DFT results

optPBE-vdW run on MgCuInTe2S (#8) (remark: doubtful: it includes the strain energy of another functional's geometry) finished: alloy formation enthalpy from the Cm parent compounds MgCuInTe3 and MgCuInS3 = 36.40 meV per atom